RuVTe3 [P21/m]
functional: r²SCAN+rVV10
volume: 25.4 Å³/atom